compound, symmetry, system, theory, remark, result
Mg7Sn, I4/mmm, "(100) surface, 11.2 Å film", optB88-vdW, doubtful, electronic density of states near the Fermi level (within about 0.2 eV) 0.473 states/eV per atom
rhombohedral Al2HfSc4, R-3m, -, r²SCAN+SOC, -, electronic density of states near the Fermi level (within about 0.2 eV) 0.957 states/eV per atom
hexagonal Ir2Ti3Ge3, P-62m, "(10-10)-oriented surface, film 12.2 angstroms in thickness", r2SCAN, -, electronic density of states near the Fermi level (within about 0.2 eV) 0.809 states/eV per atom
ZrMg, -, "slab model of the (001) surface, around 10 Å thick, {100} surface in the parent cubic setting, substitutional Ag on the outermost Mg sites", EV93, doubtful, electronic density of states near the Fermi level (within about 0.2 eV) 0.473 states/eV per atom
tetragonal AuTiZr2, P4/mmm, "(110)-oriented surface, film 8.8 angstroms in thickness", vdW-DF, -, electronic density of states near the Fermi level (within about 0.2 eV) 1.260 states/eV per atom
cubic AlRhIrMg, F-43m, -, LDA, -, electronic density of states near the Fermi level (within about 0.2 eV) 0.274 states/eV per atom; ⟨vF⟩ 9.032 10⁵ m/s
NbWMo2, Immm, -, vdW-DF3-opt2, -, electronic density of states near the Fermi level (within about 0.2 eV) 0.465 states/eV per atom; ⟨vF⟩ 7.529 10⁵ m/s
monoclinic NiHf2Si2, C2/m, "(010)-oriented surface, film 3.8 angstroms in thickness", r2SCAN, -, electronic density of states near the Fermi level (within about 0.2 eV) 0.630 states/eV per atom
tetragonal PtFeTa4, P4/mcc, "(101)-oriented surface, film 5.9 angstroms in thickness", r2SCAN, -, electronic density of states near the Fermi level (within about 0.2 eV) 1.024 states/eV per atom
tetragonal InRu3Nb2, P4/mmm, "(110)-oriented surface, film 9.0 angstroms in thickness", BEEF-vdW, -, electronic density of states near the Fermi level (within about 0.2 eV) 0.546 states/eV per atom
tetragonal Zn5Cu4Rh, P4/mmm, "(101)-oriented surface, film 5.8 angstroms in thickness", PBEsol, -, electronic density of states near the Fermi level (within about 0.2 eV) 0.413 states/eV per atom
SrCu2Si2, I4/mmm, -, PBEsol, -, electronic density of states near the Fermi level (within about 0.2 eV) 0.318 states/eV per atom
tetragonal Pd8Mo, I4/mmm, "(110)-oriented surface, film 17.4 angstroms in thickness", MGGAC, -, electronic density of states near the Fermi level (within about 0.2 eV) 0.837 states/eV per atom
hexagonal RhHfGe, P-62m, -, r2SCAN, -, electronic density of states near the Fermi level (within about 0.2 eV) 0.574 states/eV per atom
trigonal CuCoRu, P-3m1, "(10-10)-oriented surface, film 4.5 angstroms in thickness", HSE06, "doubtful: the run may have ended in a false, metastable or unconverged electronic or spin state", electronic density of states near the Fermi level (within about 0.2 eV) 0.415 states/eV per atom; spin polarisation in the vicinity of the Fermi level -12.10 %
TaMoNiAl, F-43m, -, PBEsol, -, electronic density of states near the Fermi level (within about 0.2 eV) 0.488 states/eV per atom; ⟨vF⟩ 2.400 10⁵ m/s
CrSi2-type TaGe2, -, "(11-20)-oriented surface, film 6.6 angstroms in thickness", HSE06, -, electronic density of states near the Fermi level (within about 0.2 eV) 0.367 states/eV per atom
tetragonal Zn3Zr2Sc, P4/mmm, "(110)-oriented surface, film 9.3 angstroms in thickness", r²SCAN+D3(BJ)+SOC, -, electronic density of states near the Fermi level (within about 0.2 eV) 0.881 states/eV per atom
L21 InCu2Mn, -, -, AM05, -, electronic density of states near the Fermi level (within about 0.2 eV) 0.337 states/eV per atom; ⟨vF⟩ 7.682 10⁵ m/s; spin polarisation in the vicinity of the Fermi level -7.25 %; highest spin moment of any atom 3.556 μB
monoclinic RhTa, P2/m, -, OFR2, -, electronic density of states near the Fermi level (within about 0.2 eV) 0.937 states/eV per atom
tetragonal Al5NiRh2Ru2, P4mm, -, HSE06, -, electronic density of states near the Fermi level (within about 0.2 eV) 0.230 states/eV per atom
tetragonal UNCl, P4/nmm, "(100)-oriented surface, film 3.8 angstroms in thickness", PBEsol, doubtful, electronic density of states near the Fermi level (within about 0.2 eV) 1.834 states/eV per atom; spin polarisation in the vicinity of the Fermi level 100 %
ZrSc2N3, -, "slab model of the (001) surface, around 10 Å thick, {110} surface in the parent cubic setting, substitutional Y on the outermost Sc sites", PBEsol, -, electronic density of states near the Fermi level (within about 0.2 eV) 0.422 states/eV per atom
tetragonal GaPdMg, I4mm, "(100)-oriented surface, film 8.1 angstroms in thickness", r2SCAN, -, electronic density of states near the Fermi level (within about 0.2 eV) 0.327 states/eV per atom